monoclinic ZrO₂, fluorine at an interstitial site paired with niobium on the zirconium site, charge -1, spin 1/2, about C1 symmetry, nucleus: Nb with 7 O at 1.97 to 2.39 Å, part of the defect and with the most spin / r2SCAN on HSE06 geometries (remark: transition-metal guests' couplings missed their lab check; the orbital term is left out, and may be large; in a test radical the isotropic part was over 25% off the all-electron value) / anisotropic hyperfine constant b of ⁹³Nb (A∥ = a + 2b): -85.2 MHz
GaP, niobium on the gallium site, charge +1, spin 1/2, about D2d symmetry, nucleus: Nb with 4 P at 2.42 Å, part of the defect and with the most spin / DD-PBE0 on HSE06 geometries (remark: transition-metal guests' couplings missed their lab check; the orbital term is left out, and may be large) / anisotropic hyperfine constant b of ⁹³Nb (A∥ = a + 2b): -67.8 MHz